DFT results

- LaFePtSn2 (space group I-4m2): DFT (PBE) DOS near E_F (about ±0.2 eV) 0.859 states/eV per atom, spin polarization near the Fermi level -42.71 %, largest on-site spin moment 2.482 Bohr magnetons
- ZnReN2 (space group P63/mmc): DFT (PBEsol) DOS near E_F (about ±0.2 eV) 0.249 states/eV per atom
- Rb2NbCl6 (space group Fm-3m): DFT (PBEsol) DOS near E_F (about ±0.2 eV) 0.872 states/eV per atom
- B11 AgTi (space group P4/nmm, no. 129): r2SCAN meta-GGA DOS near E_F (about ±0.2 eV) 0.397 states/eV per atom, average Fermi velocity 4.577 10⁵ m/s
- HgLiNa (space group P-6m2, no. 187): DFT (PBEsol) DOS near E_F (about ±0.2 eV) 0.511 states/eV per atom, average Fermi velocity 6.931 10⁵ m/s
- Hg2Pt (space group P4/mmm, no. 123), under uniaxial strain of -1.5% in the [110] direction: vdW-DF2 DOS near E_F (about ±0.2 eV) 0.309 states/eV per atom, strain energy 0.593 meV/atom, uniaxial stress (tension positive) -0.372 GPa
- Zr2NbInH6 (space group Amm2, no. 38), at p = 1.5 GPa: rVV10 DOS near E_F (about ±0.2 eV) 0.420 states/eV per atom
- Nb3Se2S4, atomically thin sheet: DFT (PBE) DOS near E_F (about ±0.2 eV) 0.894 states/eV per atom, average in-plane Young's modulus Y_2D 86.75 N/m
- SnSTe (space group P-6m2, no. 187), with the lattice vectors of ReSTe: DFT-LDA DOS near E_F (about ±0.2 eV) 0.428 states/eV per atom
- silicon carbide (space group I-4m2, no. 119), (001) biaxial strain, ε = +1%: PBE+D3(BJ)-ATM DOS near E_F (about ±0.2 eV) 0.232 states/eV per atom, average of the two in-plane principal stresses (tension taken as positive) 2.102 GPa
- Mo2CoPdSi2 (space group R-3m): DFT (PBEsol) DOS near E_F (about ±0.2 eV) 0.671 states/eV per atom
- W3Ge2Si4 (space group I4/mmm, no. 139), (001) biaxial strain, ε = +0.75%: revPBE DOS near E_F (about ±0.2 eV) 0.131 states/eV per atom
- ZrHf2C2N (space group P3m1, no. 156), (0001) biaxial strain, ε = +2.4%: DFT-LDA DOS near E_F (about ±0.2 eV) 0.181 states/eV per atom
- Mo2W5 (space group I4/mmm, no. 139): AM05 DOS near E_F (about ±0.2 eV) 0.509 states/eV per atom
- CrNbGe (space group P3m1, no. 156): r2SCAN meta-GGA DOS near E_F (about ±0.2 eV) 0.617 states/eV per atom, average Fermi velocity 3.797 10⁵ m/s
- Au2LiNaGe2 (space group Imm2, no. 44), (100) biaxial strain, ε = +2.4%: PBE+D3 DOS near E_F (about ±0.2 eV) 0.265 states/eV per atom